orthorhombic IrCaGe₂ (Cmcm)
functional: DFT-r2SCAN
cell volume per atom: 19.0 Å3/atom